First-principles data

* Ba2GaAgO4 (P4/mmm): mBJ average electron effective mass 0.37 m0